Calculated properties

CoZrN2 in R-3m, rhombohedral; DFT-PBEsol (remark: not the ground state); V/N 9.7 A^3/atom